{"compound": "calcite CaCO3", "space_group": "R-3c", "method": "GGA-PBEsol", "theoretical smallest direct gap [eV]": 5.152}
{"compound": "Mo6RhPt", "space_group": "P4/mmm", "method": "PET-MAD-S 1.6 (machine-learned potential)", "elastic constant C44 [GPa]": 105.5, "Poisson's ratio (Hill average)": 0.382, "longitudinal speed of sound in a polycrystal [km/s]": 5.078, "transverse speed of sound in a polycrystal [km/s]": 2.220, "elastic Debye temperature [K]": 300.9}
{"compound": "B₂NP", "space_group": "R3m, No. 160", "system": "biaxial ε∥ = -1.5%, (0001) plane", "method": "PET-OMAD-S (machine-learned potential)", "lowest optical phonon at the zone centre (negative if imaginary) [cm⁻¹]": 279.8}
{"compound": "PbBi₂ZrO₆", "space_group": "R32, No. 155", "system": "under 6 GPa pressure", "method": "r²SCAN", "lattice constant a [Å]": 6.113, "lattice constant c [Å]": 14.37, "density [g/cm³]": 8.705, "mean distance to the nearest neighbour [Å]": 2.137, "mean distance from the Zr site to its 3 nearest neighbours [Å]": 1.940}
{"compound": "ordered In₀.₅Al₀.₂₅Ga₀.₂₅N", "space_group": "Cm, No. 8", "system": "biaxial ε∥ = +0.5%, (100) plane", "method": "GGA-PBEsol", "lattice constant a [Å]": 12.22, "lattice constant b [Å]": 3.342, "lattice constant c [Å]": 5.836, "density [g/cm³]": 6.035, "mean distance to the nearest neighbour [Å]": 1.979, "shortest distance from Ga to its first shell of neighbours [Å]": 1.967}
{"compound": "CaMgB₈", "space_group": "Pmn2₁, No. 31", "system": "biaxial ε∥ = -1.5%, (001) plane", "method": "GGA-PBE", "lattice constant a [Å]": 4.326, "lattice constant b [Å]": 5.333, "lattice constant c [Å]": 7.987, "density [g/cm³]": 2.719, "mean distance to the nearest neighbour [Å]": 1.862, "shortest distance from B to its first shell of neighbours [Å]": 1.662}
{"compound": "SrAl₂ZrO₆", "space_group": "I-42m, No. 121", "method": "GGA-PBEsol", "hole mass (harmonic mean over directions) [m_e]": 0.981}
{"compound": "Mg₂TiSnO₆", "space_group": "R3, No. 146", "method": "MACE-MPA-0 (machine-learned potential)", "volume [Å³ per atom]": 11.2}
{"compound": "MnRuCo2Pb2", "space_group": "P-3m1", "method": "PET-OMat-S (machine-learned potential)", "volume [Å³ per atom]": 15.9}
{"compound": "Ni₂NH", "space_group": "P-4m2, No. 115", "system": "under 4 GPa pressure", "method": "GGA-PBE", "mean Fermi velocity [10⁵ m/s]": 1.833}
{"compound": "CdHgZnSe₃", "space_group": "Imm2, No. 44", "system": "under uniaxial strain of -0.75% in the [100] direction", "method": "GGA-PBE", "volume [Å³ per atom]": 28.1}
{"compound": "Cs₂LiBiBr₆", "space_group": "P4/mmm, No. 123", "method": "SevenNet-0 (machine-learned potential)", "volume [Å³ per atom]": 38.4}
{"compound": "Ca₄PI₅", "space_group": "I4/mmm, No. 139", "method": "LDA", "volume [Å³ per atom]": 36.5}
{"compound": "rock-salt NbC", "method": "LDA", "density of states within about 0.2 eV of the Fermi level [states/eV per atom]": 0.372, "mean Fermi velocity [10⁵ m/s]": 8.000}
{"compound": "AlAgTe₂", "space_group": "P-42₁m, No. 113", "method": "GGA-PBE", "formation energy [eV per atom]": -0.17}
{"compound": "MnFePtNi₅", "space_group": "Amm2, No. 38", "method": "PW91", "net magnetic moment [μB per atom]": 1.21}
{"compound": "ordered Mg₀.₇₅Cd₀.₂₅O", "space_group": "Pm-3m, No. 221", "system": "biaxial ε∥ = +2%, (001) plane", "method": "r²SCAN", "volume [Å³ per atom]": 10.9}
{"compound": "Zn₂SiO₄", "space_group": "I-42d, No. 122", "system": "under uniaxial strain of +3.6% in the [001] direction", "method": "GGA-PBE", "remark": "doubtful", "hole mass (harmonic mean over directions) [m_e]": 2.586}
{"compound": "β-pyrochlore CsOs₂O₆", "system": "under uniaxial strain of +3% in the [001] direction", "method": "SevenNet-0 (machine-learned potential)", "volume [Å³ per atom]": 15.3}
{"compound": "Cs₂BaPbCl₆", "space_group": "P4/mmm, No. 123", "method": "MACE-MPA-0+D3(BJ) (machine-learned potential)", "elastic constant C44 [GPa]": 4.16}
{"compound": "SnPbGe₂Si₁₆", "space_group": "Pm, No. 6", "system": "(001)-plane biaxial strain: +4.5%, cell clamped out of plane", "method": "GFN1-xTB (tight binding)", "energy relative to the unstrained cell [meV/atom]": 39.53, "mean in-plane stress, positive in tension [GPa]": 5.152}
{"compound": "CdZrNi₂In", "space_group": "Cmmm, No. 65", "system": "under uniaxial strain of -1% in the [001] direction", "method": "GGA-PBEsol", "density of states within about 0.2 eV of the Fermi level [states/eV per atom]": 0.588}
{"compound": "AlBNP", "space_group": "P-6m2", "system": "-2% uniaxial strain along [11-20]", "method": "PBE+D3", "remark": "doubtful: the gap is so narrow that the bands may be crossed or inverted", "theoretical smallest direct gap [eV]": 0.449}
{"compound": "Ga3NPAs", "space_group": "Cm", "method": "GGA-PBEsol", "volume [Å³ per atom]": 17.5}
{"compound": "HfNb₂N₃", "space_group": "I4/mmm, No. 139", "method": "WC", "theoretical band gap [eV]": 0.00}
{"compound": "SnWS₄", "space_group": "Imma, No. 74", "method": "GGA-PBE", "density [g/cm³]": 5.008, "mean distance to the nearest neighbour [Å]": 2.447, "lattice constant a [Å]": 6.776, "lattice constant b [Å]": 7.777, "lattice constant c [Å]": 10.84, "mean distance from the W site to its 6 nearest neighbours [Å]": 2.421}
{"compound": "PtPdNi2Ge4", "space_group": "Pm", "method": "GGA-PBE", "density of states within about 0.2 eV of the Fermi level [states/eV per atom]": 0.306}
{"compound": "TaNbCN", "space_group": "P4/mmm, No. 123", "method": "PET-OMAD-S (machine-learned potential)", "shear modulus (Hill average) [GPa]": 154.5, "Young's modulus (Hill average) [GPa]": 397.7, "elastic constant C11 [GPa]": 509.6, "elastic constant C12 [GPa]": 292.0, "elastic constant C13 [GPa]": 136.7, "elastic constant C33 [GPa]": 647.0}
{"compound": "γ-Li₃AsO₄", "system": "biaxial ε∥ = -1.5%, (001) plane", "method": "GGA-PBE", "theoretical band gap [eV]": 4.20}
{"compound": "Ti₄Ru₅Ni", "space_group": "P4/mmm, No. 123", "method": "GGA-PBE", "remark": "doubtful", "largest spin moment on one atom [μB]": 0.631}
{"compound": "ordered HfS₁.₇₅Se₀.₂₅", "space_group": "P3m1, No. 156", "method": "PET-MAD-S 1.6+D3(BJ) (machine-learned potential)", "remark": "without LO-TO splitting", "highest zone-center phonon frequency [cm⁻¹]": 328}
{"compound": "WSeTe", "space_group": "P-3m1, No. 164", "method": "HSE06@PBE", "theoretical smallest direct gap [eV]": 1.719}